Computed values

clean Mo(110), reaction MoO2Cl2 → MoO2Cl* + Cl* at a full inhibitor layer of butyltrihydroxysilane (bound by Si(nBu)(OH)3 → SiC4H11O3* + ½ H2; 5.2 per nm²), 1.54 nm² supercell, gas pressure 10 Pa
functional: transition-state theory on rev-vdW-DF2//r2SCAN+rVV10
remark: not checked against measurements; from a constrained structure, not a true saddle; the adsorbed precursor is ionized, so this holds only at about one per cell; the inhibitors move aside, over an unknown barrier; the reference layer relaxed to a lower form; the top may be a constrained point on the way into the layer; with estimated vibrations
log10(k/s⁻¹) from the adsorbed state at 400 °C: -7.5

clean Ru(0001), reaction Ru(tmm)(CO)3 → Ru(tmm)(CO)2* + CO* (Ru(tmm)(CO)3 = tricarbonyl(trimethylenemethane)ruthenium) at a full inhibitor layer of acetone (bound by acetone → C3H5O* + ½ H2; 4.4 per nm²), less one molecule per cell,, 1.57 nm² supercell
functional: optB88-vdW//r2SCAN+rVV10
remark: not checked against measurements; a lower path may exist; from a constrained structure, not a true saddle; the inhibitors move aside, over an unknown barrier; the top may be a constrained point on the way into the layer
energy of the transition state with respect to the separated reactants: -0.14 eV
shift of the transition-state energy by the inhibitor, inhibited less uninhibited surface, each at its best site: 3.01 eV

amorphous Al2O3 with 7.2 OH per nm², reaction O-H* + MoO2(acac)2 → O-MoO2(acac)* + Hacac (MoO2(acac)2 = bis(acetylacetonato)dioxomolybdenum) at a full inhibitor layer of bis(dimethylamino)dimethylsilane (bound by SiMe2(NMe2)2 + H* → SiC4H12N* + C2H7N; 1.8 per nm²), 1.11 nm² cell
functional: r2SCAN+rVV10
remark: an unconfirmed saddle; one patch of a glass that a learned potential made; the slab has a lower form
Bader charge of the reacting H atom at the transition state: 0.64 e
Bader charge of the reacting Mo atom at the transition state: 2.76 e

hydroxylated rutile SnO2(110), with 4.7 terminal OH and 4.7 bridging OH per nm², reaction O-H* + RuCp2 → O-Ru(C5H5)* + CpH (RuCp2 = bis(cyclopentadienyl)ruthenium), 1.29 nm² cell, gas at 10 Pa
functional: transition-state theory on r2SCAN+rVV10
remark: not checked against measurements; other bonds change too; sensitive to the slab's thickness
Arrhenius desorption energy E_des of the gaseous product, T = 250 °C: 1.21 eV
lg(A/s⁻¹), desorption of the gaseous product, T = 250 °C: 18.1
log10 of the desorption rate constant of the gaseous product in s⁻¹ at 250 °C: 6.4

bare TaN(100), cubic phase, distorted, reaction HfCp(OMe)3 → C8H13HfO3* + H* (by C-H scission, on the surface's metal atoms; HfCp(OMe)3 = (cyclopentadienyl)trimethoxohafnium), 1.54 nm² supercell
functional: optB88-vdW//r2SCAN+rVV10
remark: not checked against measurements; a structure isn't fully relaxed; its electronic state is in doubt; the ideal slab's distortion is peculiar to this cell
ΔE, separated reactants → adsorbed products: -4.36 eV

OH-terminated amorphous Ta₂O₅ (4.7 OH nm⁻²), reaction O-H* + MoCl5 → O-MoCl4* + HCl at a full inhibitor layer of butylphosphonic acid (bound by BuPO3H2 + OH* → PC4H10O3* + H2O; 4.7 per nm²), less one molecule per cell,, 1.27 nm² supercell, gas pressure 10 Pa
functional: transition-state theory on r2SCAN+rVV10
remark: not checked against measurements; from a constrained structure, not a true saddle; one patch of a glass that a learned potential made; the reference layer relaxed to a lower form; the slab has a lower form; with estimated vibrations
log10 of the attempt frequency for reaction from the adsorbed state in s⁻¹ at 400 °C: 13.2

OH-terminated amorphous HfO₂ (6.7 OH nm⁻²), reaction O-H* + Y(MeCp)3 → O-Y(MeCp)2* + MeCpH (Y(MeCp)3 = tris(methylcyclopentadienyl)yttrium) at a full inhibitor layer of butanethiol (bound by BuSH + OH* → C4H9S* + H2O; 3.3 per nm²), 1.19 nm² supercell
functional: HSE06-D3(BJ)//r2SCAN+rVV10
remark: not checked against measurements; a spectator ligand has slipped on or left its metal; a surface atom is drawn up, over an unknown barrier; one patch of a glass that a learned potential made
ΔE, separated reactants → adsorbed products: 0.78 eV

clean W(110), reaction Mo(NMe2)4 → C8H23MoN4* + H* (by C-H scission; Mo(NMe2)4 = tetrakis(dimethylamido)molybdenum) at a full inhibitor layer of aniline (bound by aniline → C6H6N* + ½ H2; 2.7 per nm²), less one molecule per cell,, 1.48 nm² supercell
functional: r2SCAN+rVV10
remark: not checked against measurements
ΔE, separated reactants → adsorbed products: -1.70 eV

bare tetragonal W2N(001), of the β-Mo2N type, tetrakis(dimethylamido)hafnium adsorbed, 1.46 nm² cell, gas at 10 Pa
functional: transition-state theory on optB88-vdW//r2SCAN+rVV10
remark: not checked against measurements; its electronic state is in doubt; the slab has a lower form
base-10 logarithm of the equilibrium fractional coverage of the intact adsorbate at 250 °C, without reactions: 0.0

clean Co(0001), reaction [C4H7O]* + Ru(tmm)(CO)3 → [C4H7O]Ru(tmm)(CO)2* + CO (Ru(tmm)(CO)3 = tricarbonyl(trimethylenemethane)ruthenium) at a full inhibitor layer of butanal (bound by butanal → C4H7O* + ½ H2; 6.1 per nm²), less one molecule per cell,, 1.47 nm² supercell
functional: r2SCAN+rVV10
remark: not checked against measurements; a structure isn't fully relaxed; from a constrained structure, not a true saddle; the reference layer relaxed to a lower form
energy of the transition state with respect to the separated reactants: 4.13 eV
activation energy from the adsorbed state: 4.50 eV

Si(100)-(2×1), with one NH2 and one H on each dimer, and every NH2 on the same side of the row, reaction Si-H* + Hf(MeCp)2Me(OMe) → Si-Hf(MeCp)2(OMe)* + CH4 (Hf(MeCp)2Me(OMe) = methoxo(methyl)bis(methylcyclopentadienyl)hafnium), 1.18 nm² cell
functional: rev-vdW-DF2//r2SCAN+rVV10
remark: not checked against measurements; the gaseous product is hardly bound there
ΔE, separated reactants → adsorbed products: -0.14 eV

bare TiN(100), Mo(CO)6 adsorbed on a full inhibitor layer of pyrrole (bound by pyrrole → C4H4N* + ½ H2; 3.9 per nm²), 1.78 nm² cell
functional: rev-vdW-DF2//r2SCAN+rVV10
remark: not checked against measurements; the inhibitors move aside, over an unknown barrier
adsorption energy for molecular (undissociated) adsorption, negative if favorable: -0.33 eV

hydroxylated h-La₂O₃(0001) with 10.0 OH nm⁻², HfCl4 adsorbed on a full inhibitor layer of aniline (bound by aniline + OH* → C6H6N* + H2O; 3.3 per nm²), less one molecule per cell,, 1.20 nm² supercell
functional: transition-state theory on ωB97M-V//r2SCAN+rVV10
remark: not checked against measurements; the slab has a lower form; the surface has many forms, and lower ones may exist; with estimated vibrations
activation energy for molecular desorption from the Arrhenius equation at 250 °C: 1.88 eV
log10 of the rate coefficient for molecular desorption in s⁻¹ at 150 °C: -3.2
log10 of the rate coefficient for molecular desorption in s⁻¹ at 250 °C: 1.1
log10 of the rate coefficient for molecular desorption in s⁻¹ at 350 °C: 4.0

OH-terminated amorphous SiO₂ (4.1 OH nm⁻²), reaction O-H* + AlH3(NMe3) → O-AlH2(NMe3)* + H2 (AlH3(NMe3) = trihydrido(trimethylamine)aluminium) at a full inhibitor layer of (dimethylamino)trimethylsilane (bound by SiMe3(NMe2) + H* → SiC3H9* + C2H7N; 2.8 per nm²), less one molecule per cell,, 1.45 nm² supercell, gas pressure 10 Pa
functional: transition-state theory on optB88-vdW//r2SCAN+rVV10
remark: not checked against measurements; one patch of a glass that a learned potential made; the slab has a lower form; with estimated vibrations
log10(k/s⁻¹) from the adsorbed state at 250 °C: 3.2

amorphous Si₃N₄, surface groups: 4.3 NH₂/nm² + 4.3 NH/nm², reaction NH2* + ethanedithiol → C2H5S2* + NH3 (ethanedithiol = 1,2-ethanedithiol), 1.16 nm² supercell, gas pressure 10 Pa
functional: transition-state theory on optB88-vdW//r2SCAN+rVV10
remark: r2SCAN+rVV10 missed its lab check on sticking probabilities; its edge-sharing tetrahedra may be unusually reactive; one patch of a glass that a learned potential made; the saddle covers only part of the step; the slab has a lower form
log10 of the reverse rate constant in s⁻¹ at 250 °C: 2.4

clean Cu(111), tricarbonyl(trimethylenemethane)ruthenium adsorbed on a full inhibitor layer of 1,2,4-triazole (bound by triazole → C2H2N3* + ½ H2; 5.4 per nm²), less one molecule per cell,, 1.48 nm² supercell
functional: transition-state theory on r2SCAN+rVV10
remark: not checked against measurements; the inhibitors move aside, over an unknown barrier; with estimated vibrations
activation energy for molecular desorption from the Arrhenius equation at 250 °C: 0.49 eV
log10(ν_des / s⁻¹) for desorption of the intact molecule at 250 °C: 17.6
log10 of the rate coefficient for molecular desorption in s⁻¹ at 150 °C: 11.7
log10 of the rate coefficient for molecular desorption in s⁻¹ at 250 °C: 12.8

model ruthenium native oxide, disordered RuO₂ on Ru(0001), OH density 3.8 per nm², H2 adsorbed on a full inhibitor layer of acetic acid (bound by AcOH + OH* → C2H3O2* + H2O; 3.8 per nm²), 1.57 nm² supercell
functional: RPBE//r2SCAN+rVV10
remark: r2SCAN+rVV10 missed its lab check on layers' densities and losses; its electronic state is in doubt; one patch of a glass that a learned potential made
adsorption energy for molecular (undissociated) adsorption, negative if favorable: 0.28 eV

clean NiSi(010) (Pnma setting, b the shortest axis), reaction [C6H5N]H* + Hf(NMe2)4 → [C6H5N]Hf(NMe2)3* + HNMe2 (Hf(NMe2)4 = tetrakis(dimethylamido)hafnium) at a full inhibitor layer of aniline (bound by aniline → C6H6N* + H*; 2.7 per nm²), less one molecule per cell,, 1.13 nm² supercell, gas pressure 10 Pa
functional: transition-state theory on r2SCAN+rVV10
remark: not checked against measurements; the slab has a lower form; with estimated vibrations
Arrhenius activation energy Ea with the adsorbed state as initial state, T = 250 °C: 0.53 eV
log10 of the attempt frequency for reaction from the adsorbed state in s⁻¹ at 250 °C: 8.2
log10(k/s⁻¹) from the adsorbed state at 250 °C: 3.1
log10 of the reverse rate constant in s⁻¹ at 250 °C: 4.2
base-10 logarithm of the reactive sticking coefficient, 250 °C: -5.9

hydroxylated wurtzite ZnO(0001), with 5.6 bridging OH per nm², reaction C4H9S* → C4H8 + SH* at a full inhibitor layer of butanethiol (bound by BuSH + OH* → C4H9S* + H2O; 5.5 per nm²), 1.44 nm² cell
functional: transition-state theory on rev-vdW-DF2//r2SCAN+rVV10
remark: r2SCAN+rVV10 missed its lab check on layers' densities and losses; the polar slab has an unscreened field
log10(r_net / s⁻¹) per site at 150 °C, competing reactions neglected: -16.5
log10(r_net / s⁻¹) per site at 250 °C, competing reactions neglected: -10.7
log10(r_net / s⁻¹) per site at 350 °C, competing reactions neglected: -6.7
log10(r_net / s⁻¹) per site at 450 °C, competing reactions neglected: -3.8

bare NiAl(110), reaction Hf(MeCp)2Me(OMe) → C14H19HfO* + H* (by C-H scission; Hf(MeCp)2Me(OMe) = methoxo(methyl)bis(methylcyclopentadienyl)hafnium), 0.92 nm² cell, gas at 10 Pa
functional: transition-state theory on rev-vdW-DF2//r2SCAN+rVV10
remark: this method missed its lab check on sticking probabilities
Arrhenius activation energy Ea with the adsorbed state as initial state, T = 250 °C: 0.92 eV
log10(k/s⁻¹) from the adsorbed state at 250 °C: 3.9
log10 of the reverse rate constant in s⁻¹ at 250 °C: 6.4
base-10 logarithm of the reactive sticking coefficient, 250 °C: -6.8

clean Rh(111), reaction MoF6 → MoF5* + F*, 0.99 nm² supercell
functional: r2SCAN+rVV10
remark: r2SCAN+rVV10's magnetism here may be an artefact
Bader charge of the reacting Rh atom at the transition state: -0.13 e
Bader charge of the reacting Mo atom at the transition state: 2.51 e
Bader charge of the reacting F atom at the transition state: -0.65 e

2×1-reconstructed Ge(100) with both atoms of each dimer terminated by one H apiece, reaction PCl3 → PCl2* + Cl*, 1.28 nm² supercell, gas pressure 10 Pa
functional: transition-state theory on rev-vdW-DF2//r2SCAN+rVV10
remark: this method missed its lab check on sticking probabilities; a structure isn't fully relaxed; an approximate top, which may be no true saddle; other bonds change too; the saddle may be that of another motion
log10(k/s⁻¹) from the adsorbed state at 250 °C: 0.3